Simulation summary

formula; space group; functional; r2SCAN gap without the coupling [eV]
Na2GaAlO4; I-4; r2SCAN; 4.21